DFT results

Task: estimate the ωB97M-V//ωB97X-D3(BJ) result for gaseous Ni(dmamp)2 (name: bis(1-dimethylamino-2-methyl-2-propoxo)nickel).
Answer: singlet–triplet electronic energy gap (ET − ES) 0.20 eV

Q: What does ωB97M-V//ωB97X-D3(BJ) give for gaseous ReO2Br (name: bromodioxorhenium)?
A: The singlet–triplet electronic energy gap (ET − ES) is 0.33 eV.

Task: estimate the B2GP-PLYP-D3(BJ)//ωB97X-D3(BJ) result for gaseous FeCp(CO)2⁻ (singlet, anion of: dicarbonyl(cyclopentadienyl)iron) (remark: the triplet is spin-contaminated, so the true gap may differ much).
Answer: singlet–triplet electronic energy gap (ET − ES) 2.99 eV

Task: estimate the ωB97M-V//ωB97X-D3(BJ) result for gaseous BO⁺ (singlet, cation of: boron monoxide).
Answer: singlet–triplet electronic energy gap (ET − ES) 0.44 eV

Task: estimate the r2SCAN-D4//ωB97X-D3(BJ) result for gaseous Pd(O2CH)⁻ (singlet, rearranged, anion of: (formato)palladium).
Answer: singlet–triplet electronic energy gap (ET − ES) 0.42 eV

Task: estimate the r2SCAN-D4//ωB97X-D3(BJ) result for gaseous Ru(NMe2)3⁻ (singlet, anion of: tris(dimethylamido)ruthenium).
Answer: singlet–triplet electronic energy gap (ET − ES) 0.67 eV

Task: estimate the B2GP-PLYP-D3(BJ)//ωB97X-D3(BJ) result for gaseous HfBr(NMe2) (name: bromo(dimethylamido)hafnium) (remark: the spin-orbit correction may lower a closed shell slightly too much).
Answer: singlet–triplet electronic energy gap (ET − ES) 0.55 eV

Task: estimate the r2SCAN-D4//ωB97X-D3(BJ) result for gaseous PtF3⁻ (singlet, anion of: platinum trifluoride).
Answer: singlet–triplet electronic energy gap (ET − ES) 0.27 eV

Q: What does r2SCAN-D4//ωB97X-D3(BJ) give for gaseous Ir(N2)⁻ (singlet, anion of: (dinitrogen)iridium) (remark: a ground state's spin is unsure)?
A: The singlet–triplet electronic energy gap (ET − ES) is 0.23 eV.

Q: What does ωB97M-V//ωB97X-D3(BJ) give for gaseous AsClBr⁻ (singlet, anion of: bromochloroarsenic) (remark: a ground state's spin is unsure)?
A: The singlet–triplet electronic energy gap (ET − ES) is 0.11 eV.

Task: estimate the PBE0-D3(BJ)//ωB97X-D3(BJ) result for gaseous NbF4⁻ (singlet, anion of: niobium tetrafluoride).
Answer: singlet–triplet electronic energy gap (ET − ES) 0.20 eV

Task: estimate the B2GP-PLYP-D3(BJ)//ωB97X-D3(BJ) result for gaseous RhCl2(NH2) (name: amidodichlororhodium) (remark: a ground state's spin is unsure).
Answer: singlet–triplet electronic energy gap (ET − ES) 0.29 eV